Computed values

Nb₅Te₄(001) surface [I4/m, no. 87], thickness t = 5.5 Å / LDA / electronic DOS in a window of about ±0.2 eV centered on the Fermi energy 0.763 states/eV per atom
Pd4GeSi [C2/m], (100) surface, 6.6 Å film / GGA-PBEsol / electronic DOS in a window of about ±0.2 eV centered on the Fermi energy 0.348 states/eV per atom
PdAgCuIn [P3m1], (11-20) surface, 7.6 Å film / PW91 (remark: doubtful) / electronic DOS in a window of about ±0.2 eV centered on the Fermi energy 0.406 states/eV per atom
Si₂C₃, (001) film, thickness ≈ 8 Å, Sn substituted for the outermost Si / GGA-PBEsol / electronic DOS in a window of about ±0.2 eV centered on the Fermi energy 0.206 states/eV per atom
SrBi₃(111) surface [Pm-3m, no. 221], thickness t = 14.4 Å / revPBE+D3(BJ) / electronic DOS in a window of about ±0.2 eV centered on the Fermi energy 0.609 states/eV per atom
ZrAlN₂(10-10) surface [P-3m1, no. 164], thickness t = 10.4 Å / BLYP (remark: doubtful) / electronic DOS in a window of about ±0.2 eV centered on the Fermi energy 0.165 states/eV per atom
Ag2NiSn [P4/nmm], (100) surface, 6.2 Å film / GGA-PBEsol / electronic DOS in a window of about ±0.2 eV centered on the Fermi energy 0.526 states/eV per atom
SrHg, (110) film, thickness ≈ 8 Å, Ba substituted for the outermost Sr / PBE+D3(BJ) / electronic DOS in a window of about ±0.2 eV centered on the Fermi energy 1.050 states/eV per atom
HfTiC₂(110) surface [P4/mmm, no. 123], thickness t = 6.7 Å / r²SCAN / electronic DOS in a window of about ±0.2 eV centered on the Fermi energy 0.194 states/eV per atom
iron(001) surface [Fm-3m, no. 225], thickness t = 8.5 Å / r²SCAN (remark: doubtful) / electronic DOS in a window of about ±0.2 eV centered on the Fermi energy 2.154 states/eV per atom
WMo, (001) film, slab thickness ca. 10 Å, Miller indices {211} in the underlying cubic lattice, V substitution at the outermost W positions / GGA-PBEsol / electronic DOS in a window of about ±0.2 eV centered on the Fermi energy 0.893 states/eV per atom
Ti₂Ag(110) surface [I4/mmm, no. 139], thickness t = 16.1 Å / GGA-PBE / electronic DOS in a window of about ±0.2 eV centered on the Fermi energy 1.187 states/eV per atom
Zr₂CSn MAX phase / GGA-PBEsol / electronic DOS in a window of about ±0.2 eV centered on the Fermi energy 0.387 states/eV per atom
CrAu₄(110) surface [I4/m, no. 87], thickness t = 13.8 Å / RPBE / electronic DOS in a window of about ±0.2 eV centered on the Fermi energy 0.401 states/eV per atom / spin polarization near the Fermi level 25.37 % / maximum site-projected spin moment 4.068 Bohr magnetons
SiSn [P3m1, no. 156] / GGA-PBE / electronic DOS in a window of about ±0.2 eV centered on the Fermi energy 0.165 states/eV per atom
B20 manganese monosilicide(001) surface [P2₁3, no. 198], thickness t = 4.5 Å / PW91 / electronic DOS in a window of about ±0.2 eV centered on the Fermi energy 0.635 states/eV per atom / spin polarization near the Fermi level -20.43 % / maximum site-projected spin moment 2.784 Bohr magnetons
Pd₃CuSn₄(10-10) surface [P-3m1, no. 164], thickness t = 3.6 Å / r2SCAN+D3(BJ)-ATM (remark: doubtful) / electronic DOS in a window of about ±0.2 eV centered on the Fermi energy 0.454 states/eV per atom
CuNiTe₂(10-10) surface [P-3m1, no. 164], thickness t = 7.2 Å / GGA-PBE / electronic DOS in a window of about ±0.2 eV centered on the Fermi energy 0.912 states/eV per atom
NbWMo2 [Cmm2] / r²SCAN / electronic DOS in a window of about ±0.2 eV centered on the Fermi energy 0.446 states/eV per atom / avg. Fermi velocity v_F 7.236 10⁵ m/s
1T-nickel ditelluride(11-20) surface [P-3m1, no. 164], thickness t = 7.7 Å / r²SCAN / electronic DOS in a window of about ±0.2 eV centered on the Fermi energy 0.612 states/eV per atom
NbWCN(11-20) surface [P3m1, no. 156], thickness t = 7.3 Å / GGA-PBEsol / electronic DOS in a window of about ±0.2 eV centered on the Fermi energy 0.574 states/eV per atom
copper germanium telluride(100) surface [Imm2, no. 44], thickness t = 6.4 Å / GGA-PBEsol / electronic DOS in a window of about ±0.2 eV centered on the Fermi energy 0.738 states/eV per atom
MnZnTe₂, (10-10) film, thickness ≈ 11 Å, S substituted for the outermost Te / PW91 / electronic DOS in a window of about ±0.2 eV centered on the Fermi energy 0.482 states/eV per atom / spin polarization near the Fermi level 23.32 % / maximum site-projected spin moment 3.944 Bohr magnetons
tetragonal lanthanum dicarbide(001) surface [I4/mmm, no. 139], thickness t = 6.5 Å / LDA / electronic DOS in a window of about ±0.2 eV centered on the Fermi energy 0.305 states/eV per atom